{"compound": "hydroxyl-covered (0001) face of alpha-Al2O3 bearing 15.3 bridged OH groups per square nanometre", "system": "C atom (in a molecule with no bond to the surface; bonded to 3 H and N; one of 4 alike) of intact adsorbed Mo(NtBu)2(NMe2)2, coverage 0.73 per nm²", "method": "PBEsol ΔSCF on r²SCAN+rVV10 geometries", "remark": "its lab check passed, but had no case like this", "EB(C 1s) (adsorbate-free surface E_vac = 0, calibrated to one experimental line) [eV]": 289.82}
{"compound": "α-quartz SiO2(10-10) with 7.6 vicinal ≡Si-OH per nm²", "system": "C atom (in C5H16NSi, which has no bond to the surface; bonded to 3 H and Si; C-Si 1.85 Å; one of 2 alike) of reacted SiMe3(NMe2) (turned into C5H16NSi (with H from the slab, with no bond to the surface)), coverage 0.76 per nm²", "method": "HSE06 ΔSCF on r²SCAN+rVV10 geometries", "remark": "its lab check passed, but had no case like this; other products may be lower", "EB(C 1s) (adsorbate-free surface E_vac = 0, calibrated to one experimental line) [eV]": 290.47}
{"compound": "clean (111) surface of rhodium", "system": "C atom (in CH3Al; bonded to 3 H and Al) of the adsorbed product of the step AlMe2* → AlMe* + Me* (earlier: AlMe3 monomer dissociates at its bond to Me), coverage 1.01 per nm²", "method": "RPBE ΔSCF on r²SCAN+rVV10 geometries", "remark": "its lab check passed, but had no case like this; the product may have lower forms", "binding energy of the C 1s photoemission line (zero at the Fermi level, calibrated using one measured line) [eV]": 283.60}
{"compound": "Ru(0001) slab with H adatoms in threefold fcc sites at full monolayer coverage", "system": "C atom (in C16H41HfN4, which has no bond to the surface; bonded to 2 H, N and C; C-N 1.50 Å, C-C 1.52 Å; one of 3 alike) of reacted Hf(NEt2)4 (turned into C16H41HfN4 (with H from the slab, with no bond to the surface)), coverage 0.63 per nm²", "method": "PBEsol ΔSCF on r²SCAN+rVV10 geometries", "remark": "its lab check passed, but had no case like this; other products may be lower; the hole is probably overscreened in this small cell", "binding energy of the C 1s photoemission line (zero at the Fermi level, calibrated using one measured line) [eV]": 286.80}
{"compound": "Si(100)-(2×1) slab with one NH2 at the same end of every dimer in a row and one H at the opposite end", "system": "C atom (bonded to 3 H and Al; one of 2 alike) of intact adsorbed AlMe2(OiPr), coverage 0.85 per nm²", "method": "HSE06 ΔSCF on r²SCAN+rVV10 geometries", "remark": "its lab check passed, but had no case like this", "EB(C 1s) (adsorbate-free surface E_vac = 0, calibrated to one experimental line) [eV]": 287.38}
{"compound": "bare monoclinic HfO2(001)", "system": "C atom (in C5HF6O2; bonded to 3 F and C; C-F 1.34 to 1.35 Å, C-C 1.51 Å) of reacted hexafluoroacetylacetone (enol) (split into C5HF6O2 (on Hf and O) and H (on O)), coverage 0.95 per nm²", "method": "r²SCAN ΔSCF on r²SCAN+rVV10 geometries", "remark": "its lab check passed, but had no case like this; the surface is metastable, as it has a lower form; other products may be lower", "EB(C 1s) (adsorbate-free surface E_vac = 0, calibrated to one experimental line) [eV]": 297.01}
{"compound": "distorted form of the adsorbate-free c-TaN(100) surface", "system": "C atom (bonded to 2 H, C and Ga, and to Ta of the surface) of intact adsorbed GaEt3, coverage 0.65 per nm²", "method": "r²SCAN ΔSCF on r²SCAN+rVV10 geometries", "remark": "its lab check passed, but had no case like this; the thin slab distorts; the surface is metastable, as it has a lower form; the slab is probably too thin, so it may be 0.4 eV off", "binding energy of the C 1s photoemission line (zero at the Fermi level, calibrated using one measured line) [eV]": 284.60}